Calculated properties

[ωB97M-V without VV10//ωB97X-D3(BJ)] gaseous MoCp2(NH2), name: amidobis(cyclopentadienyl)molybdenum (remark: not checked against measurements): mean static electronic polarisability = 22.2 Å^3
[r2SCAN+rVV10] Cu2O(100) with 5.6 bridging OH per nm² (a model of copper's native oxide), reaction Hf(OtBu)4 → Hf(OtBu)3* + OtBu* (with further changes of bonds; Hf(OtBu)4 = tetrakis(tert-butoxo)hafnium), 1.43 nm² cell (remark: this method missed its lab check on barriers; crowded by its periodic images): ETS − E(separated reactants) = -0.79 eV
[detailed balance with unit sticking on rev-vdW-DF2] SiF3CH3 adsorbed on C54-TiSi2(111) with Si termination (remark: this method missed its lab check on binding energies): common logarithm of the desorption rate coefficient k_des in s⁻¹ at 200 °C = 13.1, common logarithm of the desorption rate coefficient k_des in s⁻¹ at 300 °C = 13.4, common logarithm of the desorption rate coefficient k_des in s⁻¹ at 400 °C = 13.6
[binary-encounter-Bethe (BEB) theory on Hartree-Fock orbitals with an ωB97M-V threshold] gaseous TeBr, name: tellurium monobromide (remark: not checked against measurements): Maxwellian-averaged ionization rate coefficient at an electron temperature of 2 eV = 5.7e-16 m³/s, Maxwellian-averaged ionization rate coefficient at an electron temperature of 3 eV = 3.8e-15 m³/s, Maxwellian-averaged ionization rate coefficient at an electron temperature of 5 eV = 2e-14 m³/s, Maxwellian-averaged ionization rate coefficient at an electron temperature of 10 eV = 8.4e-14 m³/s
[PBEsol + Landauer transport] bcc Mo(110) / 15 atomic planes of O-terminated monoclinic MoO2(010) / bcc Mo(110) junction, lowest layer named first, shared in-plane supercell holding 12:3:12 surface cells, peak strain 2.8%, angle between close-packed rows across the lower interface 12°, across the upper 12° (remark: the same calculation in r2SCAN missed its lab check on sharp joins of pure metals; an idealized interface; a layer is distorted or partly rebuilt; its magnetic state is unsure): resistance–area product (RA) = 4.44 fΩ m², mean reflection coefficient for electrons = 84.4 %, areal Landauer conductance = 0.1901 ×10¹⁵ S/m²
[r2SCAN+rVV10 + spin-orbit coupling] S_i within the layer of freestanding monolayer MoS2 (2H phase) under a biaxial tensile strain of 2% (remark: the same atoms are lower as another defect; such values missed their lab check): charge-state transition level (+1/+2) referenced to the VBM = -0.48 eV, charge-state transition level (+1/+2) under the CBM = 1.77 eV, vacuum-referenced (+2/+1) charge transition level = -6.50 eV, charge-state transition level (0/+1) referenced to the VBM = 0.17 eV, charge-state transition level (0/+1) under the CBM = 1.12 eV, vacuum-referenced (+1/0) charge transition level = -5.84 eV
[rev-vdW-DF2] single chlorine adatom on the clean (001) face of tetragonal W2N isostructural with β-Mo2N (remark: the surface is metastable, as it has a lower form): shortest adatom–W bond length at the saddle point of the hop with the lowest activation energy = 2.43 Å, height above the topmost atom of the clean surface at the saddle point of the lowest-barrier hop = 1.97 Å, atoms-in-molecules (AIM) charge at the saddle point of the minimum-barrier hop = -0.61 e, adatom spin moment magnitude (Hirshfeld) at the lowest-barrier hopping saddle point = 0.00 μ_B
[rev-vdW-DF2] clean Co(0001) single-crystal surface, ordered monolayer of the phosphonic acid C11H23O3P (R-PO(OH)2 → RPO3H* + ½ H2, R = undec-10-enyl), molecular coverage 4.76 nm⁻², 1 per periodic cell (remark: not checked against measurements; uncertain by about 0.2 μB): coating-induced spin moment change of the ferromagnetic slab = 0.0 μB per molecule